First-principles data

formula & functional & remark & log10(k$_{1}$/s⁻¹), forward step, T = 200 °C & log10(k$_{1}$/s⁻¹), forward step, T = 300 °C & log10(k$_{1}$/s⁻¹), forward step, T = 400 °C & log10 of the reverse rate coefficient in s⁻¹ per surface site at 300 °C, for unit coverages of the reacting species \\
\hline
the reaction NH* → H* + N* on Si-terminated hexagonal MoSi2(10-11) & harmonic transition-state theory on RPBE//rev-vdW-DF2 & - & -0.1 & 2.3 & 3.9 & 6.3 \\
AlH(CH$_{3}$)* → AlH* + CH$_{3}$* on Al-terminated γ-TiAl(110) & harmonic transition-state theory on RPBE//rev-vdW-DF2 & no saddle was found on the path & 7.3 & 8.4 & 9.2 & 11.1 \\